SrTeSe<sub>3</sub> (P2<sub>1</sub>2<sub>1</sub>2<sub>1</sub>, orthorhombic) by r2SCAN+rVV10 => total magnetic moment per atom 0.00 Bohr magnetons per atom
SiC (Pbca) by DFT-r2SCAN => mass density 3.20 g/cc, decomposition energy ΔE<sub>d</sub> (compound minus competing phases) 26 meV atom⁻¹, energy of cohesion 6.41 eV atom⁻¹; vs expt.: SiC (4H, P63mc): density 3.22 g/cm³ (298 K, from lattice parameters); SiC (zinc blende, F-43m): cohesive energy 1185 kJ/mol, or 6.141 eV per atom
TaSeCl (F-43m, cubic) by vdW-DF-cx => computed band gap 0.00 eV
Cu<sub>4</sub>Nb<sub>4</sub>Mo<sub>3</sub>Se<sub>14</sub> (R-3, rhombohedral) by r2SCAN+rVV10 => bulk modulus 77 GPa